HgIn<sub>2</sub>S<sub>4</sub> in I4<sub>1</sub>/amd / DD-r²SCANH / computed widest band gap in the vicinity of the Fermi level 1.667 eV / computed energy separation between the highest filled and lowest empty states 1.667 eV [experiment: HgIn2S4 (spinel, Fd-3m): band gap 2.0 eV (300 K, direct, optical)]